{"compound": "ThCN", "space_group": "C2/m", "system": "+1% biaxial strain in the (100) plane", "method": "DFT-HSE06", "calculated minimum direct energy gap [eV]": 3.169}
{"compound": "HfSiN2", "space_group": "P4/mmm, tetragonal", "method": "PET-OMat-S (machine-learned potential)", "frequency of the lowest Γ-point optical mode (negative values denote imaginary frequencies) [cm⁻¹]": -392.1}
{"compound": "ZrSSe", "system": "two-dimensional crystal", "method": "PET-MAD-S 1.6 (machine-learned potential)", "remark": "without LO-TO splitting", "highest phonon wavenumber at q = 0 (without LO–TO splitting) [cm⁻¹]": 318}
{"compound": "SrTaO3", "space_group": "Pm-3m, cubic", "system": "on the lattice of SrRuO3", "method": "DFT-PBEsol", "remark": "doubtful", "N(E) within ~0.2 eV of E_F [states/eV per atom]": 0.200}
{"compound": "ordered ZnS0.2Se0.4Te0.4", "space_group": "R3m, rhombohedral", "system": "+1.2% uniaxial strain along [11-20]", "method": "DFT-PBE", "remark": "doubtful: the differences between the cells may be largely numerical noise or rounding", "CBM effective mass [m_0]": 0.09}
{"compound": "CdScInO4", "space_group": "R3m, rhombohedral", "method": "SevenNet-0 (machine-learned potential)", "atomic volume [Å³/atom]": 14}
{"compound": "BiScAl2O6", "space_group": "R3, rhombohedral", "method": "DFT-PBEsol", "atomic volume [Å³/atom]": 10}
{"compound": "chalcopyrite MgSiN2", "space_group": "I-42d", "system": "at 5 GPa", "method": "SevenNet-l3i5 (machine-learned potential)", "atomic volume [Å³/atom]": 11}
{"compound": "Ga6SbAs5", "space_group": "P3m1, trigonal", "method": "GFN1-xTB (tight binding)", "atomic volume [Å³/atom]": 25}
{"compound": "ZnCr2O4", "space_group": "Fd-3m, cubic", "system": "spins ferromagnetic", "method": "revPBE", "calculated electronic band gap [eV]": 1.3}
{"compound": "Sc2MgO4", "space_group": "R3m, rhombohedral", "method": "rigid-ion Morse (force field)", "remark": "without LO-TO splitting", "highest phonon wavenumber at q = 0 (without LO–TO splitting) [cm⁻¹]": 867}
{"compound": "ZrGeSi2O8", "space_group": "C2, monoclinic", "method": "rigid-ion Morse (force field)", "remark": "without LO-TO splitting", "highest phonon wavenumber at q = 0 (without LO–TO splitting) [cm⁻¹]": 1051}
{"compound": "C54 TiSi2", "system": "at 4 GPa", "method": "DFT-PBEsol", "maximum first-shell Si–neighbour separation r_max [Å]": 2.741, "change in cell volume [%]": -2.461}
{"compound": "KCuH2O2", "space_group": "C2, monoclinic", "system": "at 10 GPa", "method": "DFT-HSE06", "calculated minimum direct energy gap [eV]": 4.699}
{"compound": "PdNiGeSi", "space_group": "Pm, monoclinic", "system": "+4.5% biaxial strain in the (001) plane", "method": "DFT-r2SCAN", "N(E) within ~0.2 eV of E_F [states/eV per atom]": 0.279, "energy relative to the unstrained structure [meV per atom]": 35.65, "mean in-plane stress σ_∥ (positive = tensile) [GPa]": 8.254}
{"compound": "In2PBr", "space_group": "P-6m2, hexagonal", "system": "at 1 GPa", "method": "HSE06@PBE", "calculated minimum direct energy gap [eV]": 0.752}
{"compound": "Pb2NbSnO6", "space_group": "P4/mmm, tetragonal", "method": "DFT-PBEsol", "remark": "doubtful: it includes the strain energy of another functional's geometry", "E_f [eV per atom]": -1.8}
{"compound": "TiS2", "space_group": "P-3m1, trigonal", "system": "-1.2% uniaxial strain along [1-100]", "method": "PBE+D3(BJ)", "frequency of the lowest Γ-point optical mode (negative values denote imaginary frequencies) [cm⁻¹]": 170.4}
{"compound": "ordered Cd0.25Zn0.75S", "space_group": "P3m1, trigonal", "system": "+1.5% biaxial strain in the (0001) plane", "method": "DFT-PBEsol", "CBM effective mass [m_0]": 0.15}
{"compound": "Na2WS4", "space_group": "Fd-3m", "method": "DFT-PBE", "atomic volume [Å³/atom]": 25}
{"compound": "ordered Si2.5Ge0.5N4", "space_group": "Pm, monoclinic", "system": "-3% biaxial strain in the (001) plane", "method": "DFT (LDA)", "CBM effective mass [m_0]": 0.89}
{"compound": "Y5Si3Ge", "space_group": "P6_3/mcm, hexagonal", "method": "DFT-PBE", "calculated electronic band gap [eV]": 0.0}
{"compound": "GeSi3O8", "space_group": "Cmmm", "method": "DFT (LDA)", "calculated electronic band gap [eV]": 3.8}
{"compound": "IrNi3GeSi3", "space_group": "Pm", "method": "DFT-PBEsol", "atomic volume [Å³/atom]": 13}